First-principles data

| formula | case | functional | surface energy σ [J m⁻²] |
|---|---|---|---|
| hexagonal caesium magnesium chloride (112̄0) surface | 7.4 Å slab | PBE | 0.13 |